The reaction O-H* + MoO2Br2 → O-MoO2Br* + HBr on a-SiO2 with a surface OH coverage of 4.1 per nm² (1.45 nm² slab cell, gas phase at 10 Pa) was studied in transition-state theory on HSE06-D3(BJ)//r2SCAN+rVV10 (remark: r2SCAN+rVV10 missed its lab check on sticking probabilities; one patch of a glass that a learned potential made; the slab has a lower form), where its base-10 logarithm of the per-site net rate in s⁻¹ at 150 °C, assuming no competing reactions equals -0.2, its base-10 logarithm of the per-site net rate in s⁻¹ at 250 °C, assuming no competing reactions equals -0.4, its base-10 logarithm of the per-site net rate in s⁻¹ at 350 °C, assuming no competing reactions equals -0.6 and its base-10 logarithm of the per-site net rate in s⁻¹ at 450 °C, assuming no competing reactions equals -0.6.
Within transition-state theory on r2SCAN+rVV10, the reaction [C4H9S]* + MoOF4 → F* + [C4H9S]MoOF3* at a full inhibitor layer of butanethiol (bound by BuSH → C4H9S* + ½ H2; 5.6 per nm²), less one molecule per cell, on pristine TiN(100) (1.78 nm² slab cell, gas phase at 10 Pa) (remark: not checked against measurements; from a constrained structure, not a true saddle; in the adsorbed product the ligand only bridges to the surface; the adsorbed precursor is ionized, so this holds only at about one per cell; the product can fall back, so it assumes a further step that takes 1 s; the rate leaves out the wait in a deeper state, so may be far too fast; the reference layer relaxed to a lower form; the top may be a constrained point on the way into the layer; with estimated vibrations) is found to have a base-10 logarithm of the per-site net rate in s⁻¹ at 250 °C, assuming no competing reactions of 3.3, a base-10 logarithm of the per-site net rate in s⁻¹ at 400 °C, assuming no competing reactions of 1.4 and a base-10 logarithm of the per-site net rate in s⁻¹ at 550 °C, assuming no competing reactions of -1.4.
The reaction O-[C4H12NSi]* + Hf(NMe2)4 → O-Hf(NMe2)3* + [C4H12NSi]NMe2 (Hf(NMe2)4 = tetrakis(dimethylamido)hafnium) at a full inhibitor layer of bis(dimethylamino)dimethylsilane (bound by SiMe2(NMe2)2 + H* → SiC4H12N* + C2H7N; 2.0 per nm²), less one molecule per cell, on β-Si3N4(0001) with 6.0 OH and 6.0 NH per nm² (1.50 nm² cell, gas at 10 Pa) was studied in transition-state theory on optB88-vdW//r2SCAN+rVV10 (remark: not checked against measurements; a structure isn't fully relaxed; an upper limit; from a constrained structure, not a true saddle; the final products' energy is unknown; the slab has a lower form; the true top may be higher; with estimated vibrations), where its base-10 logarithm of the per-site net rate in s⁻¹ at 150 °C, assuming no competing reactions equals -13.3, its base-10 logarithm of the per-site net rate in s⁻¹ at 250 °C, assuming no competing reactions equals -10.9 and its base-10 logarithm of the per-site net rate in s⁻¹ at 350 °C, assuming no competing reactions equals -9.8.
Within transition-state theory on optB88-vdW//r2SCAN+rVV10, the reaction MoCl5 → MoCl4* + Cl* at a full inhibitor layer of bis(dimethylamino)dimethylsilane (bound by SiMe2(NMe2)2 → SiC4H12N* + C2H6N*; 1.3 per nm²) on bare W(110) (1.48 nm² cell, gas at 10 Pa) (remark: not checked against measurements; an unconfirmed saddle; the adsorbed precursor is ionized, so this holds only at about one per cell; the inhibitors move aside, over an unknown barrier; with estimated vibrations) is found to have a base-10 logarithm of the per-site net rate in s⁻¹ at 250 °C, assuming no competing reactions of 4.1, a base-10 logarithm of the per-site net rate in s⁻¹ at 400 °C, assuming no competing reactions of 4.1 and a base-10 logarithm of the per-site net rate in s⁻¹ at 550 °C, assuming no competing reactions of 4.0.
Within transition-state theory on optB88-vdW//r2SCAN+rVV10, the reaction Mo(CO)6 → Mo(CO)5* + CO* at a full inhibitor layer of butanoic acid (bound by nPrCOOH → C4H7O* + O* + ½ H2; 3.9 per nm²), less one molecule per cell, on clean Mo(110) (1.54 nm² slab cell, gas phase at 10 Pa) (remark: not checked against measurements; a higher saddle may lie on the way; from a constrained structure, not a true saddle; the product can fall back, so it assumes a further step that takes 1 s; with estimated vibrations) is found to have a base-10 logarithm of the per-site net rate in s⁻¹ at 150 °C, assuming no competing reactions of -1.5, a base-10 logarithm of the per-site net rate in s⁻¹ at 250 °C, assuming no competing reactions of -4.1 and a base-10 logarithm of the per-site net rate in s⁻¹ at 350 °C, assuming no competing reactions of -5.9.
Within transition-state theory on optB88-vdW//r2SCAN+rVV10, the reaction [C6H17N2Si]* + Ru(cymene)(chd) → [C6H17N2Si]Ru(cymene)* + chd (Ru(cymene)(chd) = (1,3-cyclohexadiene)(p-cymene)ruthenium) at a full inhibitor layer of bis(dimethylamino)dimethylsilane (bound by SiMe2(NMe2)2 → SiC6H17N2* + ½ H2; 1.9 per nm²) on clean Ru(0001) (1.57 nm² slab cell, gas phase at 10 Pa) (remark: not checked against measurements; no saddle was found; the products lie above the transition state; with estimated vibrations) is found to have a base-10 logarithm of the per-site net rate in s⁻¹ at 150 °C, assuming no competing reactions of -28.0, a base-10 logarithm of the per-site net rate in s⁻¹ at 250 °C, assuming no competing reactions of -22.7 and a base-10 logarithm of the per-site net rate in s⁻¹ at 350 °C, assuming no competing reactions of -19.1.
The reaction [C6H15O3Si]* + Ru(tmm)(CO)3 → [C6H15O3Si]Ru(tmm)(CO)2* + CO (Ru(tmm)(CO)3 = tricarbonyl(trimethylenemethane)ruthenium) at a full inhibitor layer of trimethoxy(propyl)silane (bound by Si(nPr)(OMe)3 → SiC6H15O3* + ½ H2; 1.8 per nm²) on clean Pt(111) (1.67 nm² slab cell, gas phase at 10 Pa) was studied in transition-state theory on rev-vdW-DF2//r2SCAN+rVV10 (remark: not checked against measurements; an unconfirmed saddle; with estimated vibrations), where its base-10 logarithm of the per-site net rate in s⁻¹ at 150 °C, assuming no competing reactions equals -18.2, its base-10 logarithm of the per-site net rate in s⁻¹ at 250 °C, assuming no competing reactions equals -15.1 and its base-10 logarithm of the per-site net rate in s⁻¹ at 350 °C, assuming no competing reactions equals -13.0.
The reaction [C4H9S]* + Hf(MeCp)2Me2 → Me* + [C4H9S]Hf(MeCp)2Me (Hf(MeCp)2Me2 = dimethylbis(methylcyclopentadienyl)hafnium) at a full inhibitor layer of butanethiol (bound by BuSH + OH* → C4H9S* + H2O; 3.3 per nm²) on a-HfO2 with a surface OH coverage of 6.7 per nm² (1.19 nm² slab cell, gas phase at 10 Pa) was studied in transition-state theory on ωB97M-V//r2SCAN+rVV10 (remark: not checked against measurements; an unconfirmed saddle; in the adsorbed product the ligand only bridges to the surface; one patch of a glass that a learned potential made; the separated products may be too high; with estimated vibrations), where its base-10 logarithm of the per-site net rate in s⁻¹ at 150 °C, assuming no competing reactions equals -8.5, its base-10 logarithm of the per-site net rate in s⁻¹ at 250 °C, assuming no competing reactions equals -7.6 and its base-10 logarithm of the per-site net rate in s⁻¹ at 350 °C, assuming no competing reactions equals -6.9.
The reaction O-H* + acetone → O-(acetone·H)* on a-Al2O3 with a surface OH coverage of 7.2 per nm² (1.11 nm² slab cell, gas phase at 10 Pa) was studied in transition-state theory on ωB97M-V//r2SCAN+rVV10 (remark: r2SCAN+rVV10 missed its lab check on sticking probabilities; includes a surface proton's move; one patch of a glass that a learned potential made; the product can fall back, so it assumes a further step that takes 1 s; the slab has a lower form; with estimated vibrations), where its base-10 logarithm of the per-site net rate in s⁻¹ at 150 °C, assuming no competing reactions equals -17.6, its base-10 logarithm of the per-site net rate in s⁻¹ at 250 °C, assuming no competing reactions equals -17.2, its base-10 logarithm of the per-site net rate in s⁻¹ at 350 °C, assuming no competing reactions equals -16.9 and its base-10 logarithm of the per-site net rate in s⁻¹ at 450 °C, assuming no competing reactions equals -16.7.
The reaction [C4H9S]* + Hf(NMe2)4 → NMe2* + [C4H9S]Hf(NMe2)3 (Hf(NMe2)4 = tetrakis(dimethylamido)hafnium) at a full inhibitor layer of butanethiol (bound by BuSH → C4H9S* + H*; 5.1 per nm²), less one molecule per cell, on bare C54-TiSi2(001) (1.57 nm² cell, gas at 10 Pa) was studied in transition-state theory on r2SCAN+rVV10 (remark: not checked against measurements; from a constrained structure, not a true saddle; the slab has a lower form; the true top may be higher; with estimated vibrations), where its base-10 logarithm of the per-site net rate in s⁻¹ at 150 °C, assuming no competing reactions equals -24.9, its base-10 logarithm of the per-site net rate in s⁻¹ at 250 °C, assuming no competing reactions equals -21.5 and its base-10 logarithm of the per-site net rate in s⁻¹ at 350 °C, assuming no competing reactions equals -19.2.
The reaction EtOH → OEt* + H* (by O-H scission; EtOH = ethanol) on a-Ta2O5 with a surface OH coverage of 4.7 per nm² (1.27 nm² slab cell, gas phase at 10 Pa) was studied in transition-state theory on optB88-vdW//r2SCAN+rVV10 (remark: r2SCAN+rVV10 missed its lab check on sticking probabilities; a lower path may exist; one patch of a glass that a learned potential made; the product can fall back, so it assumes a further step that takes 1 s; the slab has a lower form; with estimated vibrations), where its base-10 logarithm of the per-site net rate in s⁻¹ at 150 °C, assuming no competing reactions equals -1.8, its base-10 logarithm of the per-site net rate in s⁻¹ at 250 °C, assuming no competing reactions equals -3.4, its base-10 logarithm of the per-site net rate in s⁻¹ at 350 °C, assuming no competing reactions equals -5.0 and its base-10 logarithm of the per-site net rate in s⁻¹ at 450 °C, assuming no competing reactions equals -6.2.
The reaction Si-H* + SiHCl3 → Si-Cl* + SiH2Cl2 on Si0.5Ge0.5(100)-(2×1), with one H on each dimer atom (1.22 nm² cell, gas at 10 Pa) was studied in transition-state theory on rev-vdW-DF2//r2SCAN+rVV10 (remark: this method missed its lab check on sticking probabilities; one random arrangement of the alloy; with estimated vibrations), where its base-10 logarithm of the per-site net rate in s⁻¹ at 150 °C, assuming no competing reactions equals -14.2, its base-10 logarithm of the per-site net rate in s⁻¹ at 250 °C, assuming no competing reactions equals -11.5, its base-10 logarithm of the per-site net rate in s⁻¹ at 350 °C, assuming no competing reactions equals -9.6 and its base-10 logarithm of the per-site net rate in s⁻¹ at 450 °C, assuming no competing reactions equals -8.2.
The reaction HfCp(NMe2)3 → Hf(C5H5)(NMe2)2* + NMe2* (HfCp(NMe2)3 = (cyclopentadienyl)tris(dimethylamido)hafnium) at a full inhibitor layer of diethyl sulfide (bound by Et2S → C4H9S* + ½ H2; 2.7 per nm²) on clean Cu(111) (1.48 nm² slab cell, gas phase at 10 Pa) was studied in transition-state theory on r2SCAN+rVV10 (remark: not checked against measurements; the inhibitors move aside, over an unknown barrier; the product can fall back, so it assumes a further step that takes 1 s; with estimated vibrations), where its base-10 logarithm of the per-site net rate in s⁻¹ at 150 °C, assuming no competing reactions equals -34.7, its base-10 logarithm of the per-site net rate in s⁻¹ at 250 °C, assuming no competing reactions equals -31.3 and its base-10 logarithm of the per-site net rate in s⁻¹ at 350 °C, assuming no competing reactions equals -29.1.
The reaction SiH2Cl2 → SiH2Cl* + Cl* on pristine Ge(100) with tilted dimers in a p(2×2) arrangement (1.28 nm² slab cell, gas phase at 10 Pa) was studied in transition-state theory on r2SCAN+rVV10 (remark: this method missed its lab check on sticking probabilities; a by-product's leaving isn't counted; a lower path may exist; the product can fall back, so it assumes a further step that takes 1 s), where its base-10 logarithm of the per-site net rate in s⁻¹ at 150 °C, assuming no competing reactions equals 1.6, its base-10 logarithm of the per-site net rate in s⁻¹ at 250 °C, assuming no competing reactions equals 0.8, its base-10 logarithm of the per-site net rate in s⁻¹ at 350 °C, assuming no competing reactions equals -1.1 and its base-10 logarithm of the per-site net rate in s⁻¹ at 450 °C, assuming no competing reactions equals -2.5.